Task: estimate the r2SCAN result for an O atom (bonded to 2 In and 1 Zn; 3.64 Å from the defect) at an O vacancy holding one H (charge +1; as H on metal; the missing O was bonded to 3 In and 1 Zn; nearest metals In at 2.1 Å, In at 2.3 Å, In at 2.4 Å, Zn at 2.4 Å and Zn at 3.0 Å) in a-InGaZnO4 (remark: not checked against measurements; a learned potential made the glass; without the cell's charged background, about 0.2 eV higher per unit of positive charge; with the core hole its sign may differ).
Answer: initial-state O 1s binding-energy shift (relative to its element's mean in the defect-free film) -0.53 eV and initial-state O 1s binding-energy shift (relative to the same atom without the defect) 0.09 eV